Simulation summary

HSE06+D3 gives Ga16W2O24Se3S in Cm a formation energy per atom of -1.81 eV/atom.